Simulation summary

chd adsorbed on N/Ti-terminated TiN(100) (chd: 1,3-cyclohexadiene) was studied in detailed balance with unit sticking on r2SCAN+rVV10//rev-vdW-DF2 (remark: the same calculation in rev-vdW-DF2 missed its lab check on binding energies), where its log10 of the desorption rate constant in s⁻¹ (200 °C) equals 6.9, its log10 of the desorption rate constant in s⁻¹ (300 °C) equals 8.6 and its log10 of the desorption rate constant in s⁻¹ (400 °C) equals 9.7.
The nitrogen–vacancy centre (VC–NC) in cubic diamond (carbon) (charge -1, spin 1, about C3v symmetry, nucleus: C with 3 C at 1.49 to 1.50 Å, with the most spin, mean of 3 alike) was studied in r2SCAN on HSE06 geometries, where its net spin on the atom (in its Voronoi cell) equals 0.520 electrons.
Within r2SCAN+rVV10, a substrate-free Hf0.5Zr0.5O2 film 3 cation layers thick, cut parallel to the (101) plane of the non-polar Pbcn crystal (indexed on a 4.9 × 5.7 × 5.2 Å cell, Hf and Zr in alternate planes, bare) (remark: not checked against measurements; the film left that phase as it relaxed, and what it became depends on the search) is found to have an effective coordination number in cation layer 1 (counted from the face with the higher vacuum level) of 5.4, an effective coordination number in cation layer 2 (counted from the face with the higher vacuum level) of 5.5 and an effective coordination number in cation layer 3 (counted from the face with the higher vacuum level) of 4.1.
Within rev-vdW-DF2, the fragmentation of adsorbed Ti(CH3)2 into Ti(CH3) and CH3 adspecies on Si-terminated TiSi2(111), Strukturbericht C54 (remark: the saddle is mainly another motion than the bond's breaking) is found to have a Ti-C distance in the transition state (breaking bond) of 2.15 Å, a magnitude of the transition state's imaginary frequency (rigid slab) of 86 cm-1, a net Bader charge on the adsorbate in the transition state of 0.51 e and a zero-point correction to the forward barrier of -0.05 eV.
gaseous SiCl(thf) (name: chloro(tetrahydrofuran)silicon) was studied in ωB97M-V//ωB97X-D3(BJ) (remark: not checked against measurements), where its adiabatic ionization energy equals 5.45 eV.
The ligand transfer F* + B(CH3)3 → CH3* + BF(CH3)2, which hands CH3 to a top Hf atom (originally bonded to 5 F and 3 O) on fluorinated monoclinic HfO2(-111), with 18.3 F per nm² (1.31 nm² cell) was studied in transition-state theory on ωB97M-V//r2SCAN+rVV10 (remark: r2SCAN+rVV10 missed its lab check on barriers; the starting site has a lower form; the surface is metastable, as it has a lower form), where its log10 of the rate of crossing the barrier in s⁻¹ (from the gas at 1 Torr, per free site, 150 °C) equals -12.0, its log10 of the rate of crossing the barrier in s⁻¹ (from the gas at 1 Torr, per free site, 250 °C) equals -9.8, its log10 of the rate of crossing the barrier in s⁻¹ (from the gas at 1 Torr, per free site, 350 °C) equals -8.3, its log10 of the rate constant of crossing the barrier in s⁻¹ (from the adsorbed state, 150 °C) equals -5.0, its log10 of the rate constant of crossing the barrier in s⁻¹ (from the adsorbed state, 250 °C) equals -2.0 and its log10 of the rate constant of crossing the barrier in s⁻¹ (from the adsorbed state, 350 °C) equals 0.0.
Within DD-RSH-CAM, P on F's site in rutile MgF2 (P42/mnm) (remark: a charge may not be stable; the host's gap may be too wide) is found to have a transition level above valence band (+2/+1) of 8.28 eV, a transition level below conduction band (+2/+1) of 5.92 eV, a transition level above valence band (+1/0) of 8.49 eV and a transition level below conduction band (+1/0) of 5.72 eV.
Within r²SCAN, a Zn atom (bonded to 5 O; to 4 O without the defect; 3.23 Å from the defect) at an O vacancy (charge +2; the missing O was bonded to 3 In; nearest metals In at 2.1 Å, In at 2.3 Å, In at 2.9 Å, Zn at 2.9 Å and Zn at 3.1 Å) in a-InZnO (In:Zn = 1:5) (remark: such values missed their lab check; a learned potential made the glass; includes a lasting rearrangement of the glass) is found to have a quadrupole coupling C_Q of ⁶⁷Zn of 10.6 MHz and a field-gradient asymmetry η of 0.53.
dissociative electron ionisation of an isolated HOI molecule giving neutral OH, I⁺ and 2 outgoing electrons was studied in CCSD(T)//ωB97X-D3(BJ) (remark: not checked against measurements), where its thermochemical threshold energy at 0 K equals 12.27 eV.
Ir(CH2CHCH2)3(ads) on CH3C-precovered Ir(111) with a CH3C areal density of 3.7 × 10^14 cm⁻² (1.61 nm² cell) was studied in r2SCAN+rVV10//rev-vdW-DF2 (remark: the same calculation in rev-vdW-DF2 missed its lab check on clean surfaces; it binds differently on the clean surface), where its change in adsorption energy from the clean surface (positive if weaker) equals 0.69 eV.
Within r2SCAN+rVV10, the etch step F2(g) → F (on a further Si and a further Si) + F (on a further Si), with the surface's Si-Si parted (the first reaction of F2 near the C-Si back bond of (*Si)CF3; once the site has reacted with 2 F2; C in place of the reacting Si atom) on F-terminated Si(100)-(2×1) (one F per dimer atom) (1.18 nm² cell) (remark: the saddle may be that of another motion) is found to have a zero-point correction to the activation barrier (from the adsorbed state) of -0.01 eV and a zero-point correction to the transition-state energy (relative to the separated reactants) of 0.02 eV.
Within PBE0-D3(BJ), gaseous SiCl3(NiPr2) is found to have a shortest Si-Cl distance (centre to ligand) of 2.037 Å, a longest Si-Cl distance (centre to ligand) of 2.050 Å, a Si-N distance (centre to ligand) of 1.680 Å, an intrinsic atomic orbital charge on the central Si of 1.22 e and a Bader charge on the central Si of 3.01 e.
A surface O atom (bonded to 2 H and Al; donating an H bond to Cl, donating an H bond to O; level with the adsorbate-free surface's top heavy atom) beside reacted HfCl4 (split into Cl3Hf (on O) and Cl (with no bond to the surface)) on AlN(0001) with three OH and one H2O per four outermost Al atoms, one on each (coverage 1.00 per nm²) was studied in r2SCAN ΔSCF on r2SCAN+rVV10 geometries (remark: its lab check passed, but had no case like this; the slab has an unscreened polarization field; the surface is metastable, as it has a lower form; the slab's own field lowers the top's lines by roughly 0.55 eV against the substrate's; other products may be lower), where its core-level O 1s binding energy (from the vacuum level of the adsorbate-free surface, calibrated to one measured line) equals 537.70 eV.
gaseous WF3Cl2⁻ (triplet, anion of: dichlorotrifluorotungsten) was studied in ωB97X-D3(BJ), where its Hirshfeld charge on the W atom equals 0.52 e, its Hirshfeld charge on each F atom equals -0.25 e, its Hirshfeld charge on each Cl atom equals -0.38 e, its Hirshfeld spin population on the W atom equals 1.61, its Hirshfeld spin population on each F atom equals 0.06 and its Hirshfeld spin population on each Cl atom equals 0.10.
Within optB88-vdW//rev-vdW-DF2, the reaction H2* → 2 H* on Al/Sc-terminated Al3Sc(111) precovered with 13.8 N per nm² (1.16 nm² cell) (remark: the same calculation in rev-vdW-DF2 missed its lab check on clean surfaces' barriers; the surface itself rearranges; counts from the reactant's rearranged layer; the layer is metastable) is found to have an energy of the transition state relative to the gas-phase reactant of 0.72 eV.
Within r2SCAN+rVV10, tricarbonyl(trimethylenemethane)ruthenium adsorbed on a full inhibitor layer of bis(dimethylamino)dimethylsilane (bound by SiMe2(NMe2)2 + H* → SiC4H12N* + C2H7N; 1.8 per nm²), less one molecule per cell, on amorphous Al2O3 film surface with an areal OH density of 7.2/nm² (1.11 nm² cell) (remark: not checked against measurements; one patch of a glass that a learned potential made; the slab has a lower form) is found to have a molecular adsorption energy (negative if bound) of -0.81 eV.
Within HSE, an O vacancy holding two H in amorphous In-Ga-Zn oxide (In:Ga:Zn = 10:1:1) (mean over sites) (remark: a learned potential made the glass; not checked against measurements; the RPA puts such levels lower in energy) is found to have a transition level below conduction band (+2/0) of -1.04 eV and a transition level below conduction band (+2/0, after any downhill hop at each charge) of -0.92 eV.
Within PBEsol ΔSCF on r2SCAN+rVV10 geometries, an F atom (in F5W; bonded to W; one of 5 alike) of reacted WF6 (split into F5W (on O) and F (on Si)) on am-SiO2 with a surface OH concentration of 4.1 per nm² (coverage 0.69 per nm²) (remark: not checked against measurements; one small patch, and a learned potential made the glass; the surface is metastable, as it has a lower form; other products may be lower; less sure, as electrons probably drifted into a level that the hole pulls down) is found to have a core-level F 1s binding-energy shift (relative to F bonded to W in gaseous WF6) of -1.29 eV.
the aqueous conversion of [NbOCl(OH)3(H2O)]⁻ (distorted octahedral, singlet) to [NbOCl(OH)3]⁻ (square pyramidal, singlet) (balanced by liquid water) was studied in ωB97M-V/SMD//B3LYP-D4 with no outer waters (remark: not checked against measurements), where its standard Gibbs energy change at 25 °C equals 0.4 kJ/mol.
Within HSE06 on r2SCAN+rVV10 geometries, a 5-layer stack of GaS in AbbA CaaC AbbA CaaC AbbA stacking (sites lettered from the bottom, anions in capitals) (remark: not checked against measurements) is found to have a mean electrostatic potential at layer 2's atoms minus layer 1's (from the bottom) of 13.9 mV, a mean electrostatic potential at layer 3's atoms minus layer 2's (from the bottom) of -6.8 mV, a mean electrostatic potential at layer 4's atoms minus layer 3's (from the bottom) of 6.8 mV and a mean electrostatic potential at layer 5's atoms minus layer 4's (from the bottom) of -13.9 mV.
Within r²SCAN, an In atom (neighbours O at 2.04, 2.04, 2.07, 2.25 and 2.33 Å; nearest metal In at 3.08 Å; 3.67 Å from the defect) at an O vacancy (charge +1; the missing O was bonded to 2 In and 1 Ga; nearest metals Ga at 1.3 Å, In at 1.9 Å, In at 2.7 Å, Ga at 3.3 Å and Zn at 3.6 Å) in low-density amorphous structure of InGaZnO4 at 5.53 grams per cubic centimetre (remark: a learned potential made the glass; this form is never the stable one in HSE06) is found to have a net s spin on the atom (in its PAW sphere) of 0.005 electrons, a net p spin on the atom (in its PAW sphere) of 0.003 electrons and a net d spin on the atom (in its PAW sphere) of 0.001 electrons.
Within PBEsol ΔSCF on r2SCAN+rVV10 geometries, an N atom (in C8H25MoN4; bonded to H, 2 C and Mo) of reacted Mo(NMe2)4 (turned into C8H25MoN4 (with H from the slab, on Ru)) on Ru(0001) with 1 ML of H in fcc sites (coverage 0.99 per nm²) (remark: its lab check passed, but had no case like this; other products may be lower) is found to have a core-level N 1s binding energy (from the Fermi level, calibrated to one measured line) of 399.63 eV.
monoclinic (P21/c) Hf0.25Zr0.75O2 with Y on 12.5% of the cation sites and compensating vacancies on 3.12% of the O sites (stress-free, one quasi-random Zr21Hf7Y4O62 cell) was studied in r2SCAN+rVV10 (remark: not checked against measurements), where its Hill bulk modulus equals 183 GPa and its Hill shear modulus equals 87 GPa.
solid C12H24Si3 (SMILES C[Si](C)(C)C#C[Si](C)(C)C#C[Si](C)(C)C) (molecular crystal, space group Fdd2, 2 formula units per primitive cell) was studied in rev-vdW-DF2, where its mean Si-C bond length equals 1.864 Å, its shortest intermolecular C-H contact equals 2.70 Å, its shortest intermolecular H-H contact equals 2.41 Å and its shortest intermolecular C-C contact equals 3.56 Å.
Within ωB97M-V//ωB97X-D3(BJ), gaseous S2 (name: disulfur) is found to have a S 3p share of the extra electron's orbital in the relaxed anion of 98 % and a root-mean-square radius of the extra electron's orbital in the relaxed anion of 1.8 Å.
sub-stoichiometric tetragonal HfO2 (P42/nmc) with 6.25% uncompensated vacancies on O sites (stress-free, Hf32O60 cell) was studied in HSE (remark: the same calculation in r2SCAN+rVV10 missed its lab check; the tetragonal cell is distorted, and is tetragonal only on average), where its mean static permittivity (at fixed strain) equals 41.8, its lowest principal static permittivity (at fixed strain) equals 19.0, its middle principal static permittivity (at fixed strain) equals 45.4 and its highest principal static permittivity (at fixed strain) equals 60.9.
initially bare Si0.5Ge0.5(100), with buckled dimers (p(2×2)), after adsorbing 6.5 HF per nm² (1.23 nm² cell) was studied in r2SCAN+rVV10 (remark: a rebuilt layer, which a real surface needn't reach; one random arrangement of the alloy), where its mean Bader charge before the modification (lifted surface Si bonded to 3 F of the added atoms) equals -0.15 e, its mean Bader charge after the modification (lifted surface Si bonded to 3 F of the added atoms) equals 2.13 e, its mean length of the intact back bonds to Si before the modification (lifted surface Si bonded to 3 F of the added atoms) equals 2.322 Å and its mean length of the intact back bonds to Si after the modification (lifted surface Si bonded to 3 F of the added atoms) equals 2.315 Å.
the reaction Ni(PF3)4(g) + 1/2 [Al(N(CH3)2)3]2(g) → NiAl(s) + 4 PF3(g) + 3 CH3NCH2(g) + 3/2 H2(g) was studied in optB88-vdW//rev-vdW-DF2 (remark: this method missed its lab check, putting depositions too far uphill), where its electronic reaction energy equals 6.12 eV, its reaction free energy with each gas at 1 bar (200 °C) equals 0.05 eV, its reaction free energy with each gas at 1 bar (300 °C) equals -1.04 eV and its reaction free energy with each gas at 1 bar (400 °C) equals -2.12 eV.
Within ωB97M-V//ωB97X-D3(BJ), the gas-phase dissociation GeCl2(NEtMe) → GeCl(NEtMe) + Cl (remark: not checked against measurements) is found to have a bond dissociation energy at 0 K of 1.95 eV.
Ga in place of one Si atom in the top plane of the Si-terminated MnP-type RhSi(011) surface (axes b < a < c) was studied in BEEF-vdW on rescaled rev-vdW-DF2 geometries (remark: the same calculation in rev-vdW-DF2 missed its lab check on pure metals), where its substitution energy (Ga taken from gaseous GaH3 minus 3/2 H2, Si returned to solid Si) equals -1.30 eV and its segregation energy (from the like site 4.2 Å deep, negative if this site is favored) equals -0.63 eV.
Within ωB97M(2)//PBE0-D3(BJ), the gas-phase reaction BH3 + NH3 → BH2(NH2) + H2 (remark: not checked against measurements) is found to have a reaction enthalpy at 298 K of -138.7 kJ/mol.
Within GGA-PBEsol, the P21/c monoclinic phase of HfO2 with La dopants on 6.25% of cation sites and Nb co-dopants on 6.25% (clamped to the polar phase's (001) plane at -2% biaxial strain, in its own lowest orientation, one quasi-random Hf28La2Nb2O64 cell) (remark: not checked against measurements) is found to have a mean static permittivity (at fixed strain) of 19.6, a static permittivity normal to the film (at fixed strain, with its long axis along the film's normal and its twofold axis in the film's plane) of 16.2, a mean optical permittivity of 5.11, a lowest principal static permittivity (at fixed strain) of 16.0, a middle principal static permittivity (at fixed strain) of 20.2 and a highest principal static permittivity (at fixed strain) of 22.4.